At the r²SCAN+rVV10 with HSE06 band edges level, Fm-3m LaS(100) on Fm-3m MgO(100), fit 2 (remark: this method failed a lab check: a barrier's change between two metals on one substrate) shows an electron injection barrier of 2.23 eV and a hole injection barrier of 4.47 eV.

At the r²SCAN+rVV10 with HSE06 band edges level, the tin(101)–1L tin monoxide interface (remark: this method failed a lab check: a barrier's change between two contacts, against spectra) shows an electron injection barrier of 1.79 eV and a hole injection barrier of 2.19 eV.

According to r²SCAN+rVV10 with HSE06 band edges, the Fm-3m yttrium monoselenide (100)/P63/mmc Al5C3N(0001) interface (remark: this method failed a lab check: a barrier's change between two metals on one substrate) has an electron injection barrier of 0.222 eV and a hole injection barrier of 2.08 eV.

According to r²SCAN+rVV10 with HSE06 band edges, the P-3m1 palladium ditelluride (0001)/Fm-3m hafnium oxide (111) interface (remark: this method failed a lab check: a barrier's change between two metals on one substrate) has an electron injection barrier of 2.36 eV and a hole injection barrier of 3.07 eV.

According to r²SCAN+rVV10 with HSE06 band edges, the cobalt(0001)–1L platinum disulfide interface (remark: this method failed a lab check: a barrier's change between two contacts, against spectra) has an electron injection barrier of 1.20 eV and a hole injection barrier of 1.45 eV.

According to r²SCAN+rVV10 with HSE06 band edges, the P6/mmm yttrium disilicide (10-10)/Fd-3m cobalt aluminate (100) interface (remark: this method failed a lab check: a barrier's change between two metals on one substrate) has an electron injection barrier of 2.88 eV and a hole injection barrier of 2.21 eV.

At the r²SCAN+rVV10 with HSE06 band edges level, the P-6m2 niobium nitride (10-10)/R-3m calcium cyanamide (01-12) interface, fit 2 (remark: this method failed a lab check: a barrier's change between two metals on one substrate) shows an electron injection barrier of 3.12 eV and a hole injection barrier of 1.74 eV.

At the r²SCAN with HSE06 band edges level, pentatitanium trisilicide/InAlP2(001) (remark: this method failed a lab check: a barrier's change between two contacts on one III–V crystal; this method failed a lab check: a barrier's change between two nitrides or other such compounds on Si or Ge) shows an electron injection barrier of 1.24 eV and a hole injection barrier of 0.990 eV.

At the r²SCAN+rVV10 with HSE06 band edges level, the Pm-3m LaMg(100)/I-42d silver aluminum selenide (101) interface (remark: this method failed a lab check: a barrier's change between two metals on one substrate) shows an electron injection barrier of 0.502 eV and a hole injection barrier of 1.81 eV.

According to r²SCAN+rVV10 with HSE06 band edges, the Fm-3m titanium nitride (100)/I4/mmm terbium oxytelluride (101) interface, fit 2 (remark: this method failed a lab check: a barrier's change between two metals on one substrate; 4f levels left out) has an electron injection barrier of 0.613 eV and a hole injection barrier of 1.15 eV.

At the r²SCAN+rVV10 with HSE06 band edges level, the P6/mmm YGa2(0001)/6H silicon carbide (0001)B interface (remark: this method failed a lab check: a barrier's change between two metals on one substrate) shows an electron injection barrier of 0.928 eV and a hole injection barrier of 1.99 eV.

At the r²SCAN+rVV10 with HSE06 band edges level, the P63/mmc rhenium(0001)/Fm-3m barium sulfide (100) interface, fit 2 (remark: this method failed a lab check: a barrier's change between two metals on one substrate) shows an electron injection barrier of 0.120 eV and a hole injection barrier of 2.95 eV.

At the r²SCAN+rVV10 with HSE06 band edges level, monolayer MoS2 on Bi(01-12) (remark: this method failed a lab check: a barrier's change between two contacts, against spectra) shows an electron injection barrier of 0.372 eV and a hole injection barrier of 1.71 eV.

According to r²SCAN+rVV10 with HSE06 band edges, Fm-3m Ni(100) on P-4m2 AlGaAs2(001) [zincblende (100)] (remark: this method failed a lab check: a barrier's change between two metals on one substrate) has an electron injection barrier of 1.12 eV and a hole injection barrier of 0.630 eV.

According to r²SCAN+rVV10 with HSE06 band edges, Fm-3m Ag(100) on Pm-3m Na3OCl(100) (remark: this method failed a lab check: a barrier's change between two metals on one substrate) has an electron injection barrier of 1.36 eV and a hole injection barrier of 2.31 eV.

According to r²SCAN+rVV10 with HSE06 band edges, the Fm-3m copper(111)/Pmn21 silver thiophosphate (100) interface, fit 2 (remark: this method failed a lab check: a barrier's change between two metals on one substrate) has an electron injection barrier of 0.714 eV and a hole injection barrier of 1.58 eV.

At the r²SCAN+rVV10 with HSE06 band edges level, Fm-3m Al(111) on P212121 ZnO2H2(010) (remark: this method failed a lab check: a barrier's change between two metals on one substrate) shows an electron injection barrier of 0.665 eV and a hole injection barrier of 4.26 eV.

According to r²SCAN+rVV10 with HSE06 band edges, the P4/nmm TaMoN(001)/F-43m gallium phosphide (110) interface (remark: this method failed a lab check: a barrier's change between two metals on one substrate) has an electron injection barrier of 1.53 eV and a hole injection barrier of 0.681 eV.

According to r²SCAN+rVV10 with HSE06 band edges, the Cmcm Hf3AlN(010)/Fm-3m rubidium bromide (100) interface (remark: this method failed a lab check: a barrier's change between two metals on one substrate) has an electron injection barrier of 0.767 eV and a hole injection barrier of 4.59 eV.

At the r²SCAN+rVV10 with HSE06 band edges level, the Fm-3m gold(110)/I4122 cadmium diarsenide (110) interface (remark: this method failed a lab check: a barrier's change between two metals on one substrate) shows an electron injection barrier of 0.287 eV and a hole injection barrier of 0.622 eV.

At the r²SCAN+rVV10 with HSE06 band edges level, zirconia(111) (baddeleyite type) covered by potassium(110) shows an electron injection barrier of 0.299 eV.

At the r²SCAN+rVV10 with HSE06 band edges level, the P4/nmm Ta2Se(001)/Cmc21 bismuth metasilicate (100) interface (remark: this method failed a lab check: a barrier's change between two metals on one substrate) shows an electron injection barrier of 1.13 eV and a hole injection barrier of 2.61 eV.

According to r²SCAN with HSE06 band edges, HfSi on ZnS(110) (remark: this method failed a lab check: a barrier's change between two contacts on one III–V crystal; this method failed a lab check: a barrier's change between two nitrides or other such compounds on Si or Ge) has an electron injection barrier of 0.241 eV and a hole injection barrier of 3.12 eV.

At the r²SCAN+rVV10 with HSE06 band edges level, the P4/mmm CoPt(100)/P-4m2 InGaSb2(100) [zincblende (110)] interface (remark: this method failed a lab check: a barrier's change between two metals on one substrate) shows an electron injection barrier of -0.0221 eV and a hole injection barrier of 0.135 eV.

According to r²SCAN with HSE06 band edges, Ag on BeTe(001) (remark: this method failed a lab check: a barrier's change between two contacts on one III–V crystal; this method failed a lab check: a barrier's change between two nitrides or other such compounds on Si or Ge) has an electron injection barrier of 1.95 eV and a hole injection barrier of 0.455 eV.

At the r²SCAN+rVV10 with HSE06 band edges level, the Pnma iridium monosilicide (101)/Cm boron carbide (010) interface (remark: this method failed a lab check: a barrier's change between two metals on one substrate) shows an electron injection barrier of 2.06 eV and a hole injection barrier of 1.72 eV.

According to r²SCAN+rVV10 with HSE06 band edges, the I4/mmm tungsten disilicide (001)/P21/c tantalum oxynitride (11-1) interface (remark: this method failed a lab check: a barrier's change between two metals on one substrate) has an electron injection barrier of 0.274 eV and a hole injection barrier of 2.80 eV.

According to r²SCAN with HSE06 band edges, tungsten/InGaAs2(001) (remark: this method failed a lab check: a barrier's change between two contacts on one III–V crystal; this method failed a lab check: a barrier's change between two nitrides or other such compounds on Si or Ge) has an electron injection barrier of -0.0969 eV and a hole injection barrier of 0.616 eV.

At the r²SCAN+rVV10 with HSE06 band edges level, P63/mmc Mg(0001) on R-3m B6O(0001) (remark: this method failed a lab check: a barrier's change between two metals on one substrate) shows an electron injection barrier of 0.0290 eV and a hole injection barrier of 2.77 eV.

At the r²SCAN with HSE06 band edges level, Zr on Ge(111) shows an electron injection barrier of 0.486 eV and a hole injection barrier of 0.166 eV.

According to r²SCAN+rVV10 with HSE06 band edges, the Pnnm chromium tetraboride (100)/Imma zinc orthostannate (001) [spinel (100)] interface (remark: this method failed a lab check: a barrier's change between two metals on one substrate) has an electron injection barrier of 0.00391 eV and a hole injection barrier of 2.81 eV.

At the r²SCAN+rVV10 with HSE06 band edges level, the Fd-3m ScNi2(111)/P212121 barium germanate (001) interface (remark: this method failed a lab check: a barrier's change between two metals on one substrate) shows an electron injection barrier of 0.278 eV and a hole injection barrier of 5.23 eV.